DFT results

When the gas-phase abstraction Sb(N(CH3)2)3 + OH → Sb(CH3NCH2)(N(CH3)2)2 + H2O is calculated with collision theory for hard spheres 5 Å across (remark: not checked against measurements; no saddle was found, and the real rate may be far lower), the base-10 logarithm of an upper limit to the limiting high-pressure rate constant k∞ in cm³ molecule⁻¹ s⁻¹ at 100 °C is -9.3, the base-10 logarithm of an upper limit to the limiting high-pressure rate constant k∞ in cm³ molecule⁻¹ s⁻¹ at 200 °C is -9.2, the base-10 logarithm of an upper limit to the limiting high-pressure rate constant k∞ in cm³ molecule⁻¹ s⁻¹ at 300 °C is -9.2 and the base-10 logarithm of an upper limit to the limiting high-pressure rate constant k∞ in cm³ molecule⁻¹ s⁻¹ at 400 °C is -9.1.
When a Ga atom (bonded to 4 O; 2.40 Å from the defect) at interstitial H (charge +1; as a hydroxyl; nearest metals Ga at 2.4 Å, Ga at 2.5 Å, In at 2.5 Å, Ga at 2.7 Å and Ga at 3.3 Å) in amorphous indium gallium oxide with an atomic In:Ga ratio of 1:5 is calculated with HSE06 on r²SCAN geometries (remark: such values missed their lab check; a learned potential made the glass), the gallium-71 quadrupolar coupling C_Q is 17.6 MHz.
When an In atom (bonded to 5 O at 2.06 to 2.20 Å) in amorphous In2O3 (defect-free, quenched sample 7) is calculated with LAK on r²SCAN geometries (remark: such values missed their lab check, which had only other elements; a learned potential made the glass), the ¹¹⁵In nuclear quadrupole coupling constant (C_Q) is 178 MHz.
We ran PBEsol on diffusion of Cu along the Σ11 (332)[1-10] symmetric tilt GB in fcc Al (remark: the same calculation in r2SCAN missed its lab check) and found that its energy penalty for substitutional occupancy by Cu relative to its most stable state there is 0.23 eV, its ΔE(Cu_Al–V_Al) vs. the lowest-energy Cu configuration there is 0.50 eV and its Cu interstitial(cy) energy relative to the Cu ground-state configuration there is 0.00 eV.
We ran HSE06 on the gallium-sulfur pair (Ga_{As}–S_{As}) in cubic gallium arsenide (charge 0, spin 1/2, about C1 symmetry, nucleus: Ga with 3 As at 2.44 to 2.48 Å and 1 Ga at 2.52 Å, 2.52 Å from the atom with the most spin) (remark: sensitive to the k-mesh; the isotropic part lacks core polarization) and found that its ⁶⁹Ga isotropic hyperfine coupling is 459 MHz and its axial hyperfine coupling constant b of ⁶⁹Ga (with A∥ = a + 2b) is 64.7 MHz.
When an Ga atom dissolved interstitially in amorphous Y2O3 (charge +1, Fermi level at mid-gap, mean over cells' lowest sites) is calculated with PBEsol on r²SCAN geometries (remark: not checked against measurements; a learned potential made the glass; the glass settled further in some cells), the formation energy in the Ga-rich limit (bulk Ga reference) is -0.17 eV and the solution energy relative to a free gallium atom is -3.24 eV.
When an In atom (bonded to 5 O; to 6 O without the defect; 3.75 Å from the defect) at interstitial H (charge -1; as a hydroxyl; nearest metals In at 2.7 Å, In at 2.7 Å, In at 2.9 Å, In at 3.3 Å and In at 3.3 Å) in amorphous In-Zn oxide (In:Zn = 5:1) is calculated with HSE06 on r²SCAN geometries (remark: such values missed their lab check, which had only other elements; a learned potential made the glass; metals trap two of the electrons, and in HSE06 such forms are almost never as stable as charge +1; includes a lasting rearrangement of the glass; the sign means little, as η is near 1), the ¹¹⁵In nuclear quadrupole coupling constant (C_Q) is -305 MHz.
We ran r²SCAN on HSE06 geometries on an yttrium-for-germanium substitution (Y_{Ge}) in argutite (germania) (charge 0, spin 1/2, about Cs symmetry, nucleus: Ge with 6 O at 1.79 to 1.93 Å, 1.93 Å from the atom with the most spin) and found that its ⁷³Ge NQCC (eQV_zz/h) is 24.4 MHz and its local spin population from Voronoi analysis is -0.007 electrons.
We ran HSE06 on r²SCAN geometries on an O atom (bonded to 3 Ga; 2.65 Å from the defect) (the higher in coupling of 2 such) at an O vacancy holding one H (charge +1; as H on metal; the missing O was bonded to 3 Ga; nearest metals Ga at 1.9 Å, Ga at 1.9 Å, Ga at 2.2 Å, Ga at 3.2 Å and Ga at 3.4 Å) in Ga2O3 in the amorphous phase (remark: such values missed their lab check; a learned potential made the glass) and found that its C_Q(¹⁷O) is 7.30 MHz.
We ran RPBE on a silicon dangling bond with C_2O back-bonds near the interface of a SiO2 layer on 3C-SiC(001) (0.8 Å into the 3C-SiC from interface 2, total charge 0, reaction: Si• + H2 → Si-H + H) (remark: one path at one site in one model; the same calculation in HSE06 missed its lab check) and found that its energy of the initial state with respect to the neutral dangling bond plus free H2 is 0.15 eV, its transition-state energy, ETS, with the bare neutral dangling bond and H2 in the gas phase as the energy zero is 1.72 eV, its final-state energy, EFS, with the bare neutral dangling bond and H2 in the gas phase as the energy zero is 1.60 eV and its ΔE_rxn (separated reactants → separated products) is 1.49 eV.
When the reaction Ir(Me-amd)(CO)2* → Ir(CO)2* + Me-amd* on Ir(111) precovered with 7.4 Si per nm² (1.61 nm² cell, Me-amd: N,N'-dimethylacetamidinate) is calculated with r²SCAN+rVV10//rev-vdW-DF2 (remark: the same calculation in rev-vdW-DF2 missed its lab check on clean surfaces' barriers; the surface itself rearranges; the barrier may be far too high, as the path may not begin at the reactant's lowest pose; the path may rise further; only an estimate, as no saddle converged), the activation energy (Ea) relative to the adsorbed reactant state is 1.56 eV.
When dissociation of adsorbed N2H4 into 2 adsorbed NH2 on Ru(0001) at a Cl precoverage of 5.9 nm⁻² (1.02 nm² cell) is calculated with RPBE//rev-vdW-DF2 (remark: any barrier to entering the layer is left out), the ETS − E(gas-phase reactant) is -0.35 eV.